Simulation summary

## Mn$_2$Fe$_3$Al$_4$ [I4/mmm], non-spin-polarized
DFT (r2SCAN) results
volume per atom: 11 Å³/atom

## Ca$_3$SiBr$_2$ [C2/m]
DFT (r2SCAN) results
net magnetic moment μ: 0.0 Bohr magnetons per atom